formula & symmetry & system & method & calculated largest energy gap near the Fermi level [eV] & calculated gap between the highest occupied and lowest unoccupied levels [eV] \\
\hline
Li$_{6}$SbBi & R$\bar{3}$m, No. 166 & (0001) biaxial strain ε = -0.5% (a {111} plane of the underlying cubic structure) & hybrid DFT (HSE06) & 0.960 & 0.960 \\